{"formula": "InGaZnO4 in the amorphous phase", "case": "O atom (bonded to 2 In and 1 Ga; 3.59 Å from the defect) at an O vacancy holding two H (charge 0; as two H on metals; the missing O was bonded to 2 In and 1 Zn; nearest metals In at 2.0 Å, In at 2.4 Å, Zn at 3.2 Å, Ga at 3.3 Å and Ga at 3.6 Å)", "xc": "HSE06 on r2SCAN geometries", "remark": "such values missed their lab check; a learned potential made the glass", "NQCC C_Q for ¹⁷O [MHz]": 5.86}